Computed values

Task: estimate the harmonic transition-state theory on rev-vdW-DF2 result for Al(CH3)2Cl(a) → Al(CH3)2(a) + Cl(a) on Al-terminated Al3Ti(110) predosed to a coverage of 6.4 I atoms/nm² (1.4 nm² cell) (remark: this method missed its lab check on clean surfaces' barriers; the surface itself rearranges; the layer rearranges into a lower form than its reference; an adsorbed state may be short-lived; the layer has a lower arrangement that the search missed; the saddle has no imaginary mode on a rigid slab; counts from the reactant's rearranged layer; the top may be too high, as its layer is in a higher form than the reactant's; may be too fast, as any rise to the separated fragments isn't counted).
Answer: base-10 logarithm of the forward reaction rate constant in s⁻¹ at 200 °C 4.0, base-10 logarithm of the forward reaction rate constant in s⁻¹ at 300 °C 5.4 and base-10 logarithm of the forward reaction rate constant in s⁻¹ at 400 °C 6.4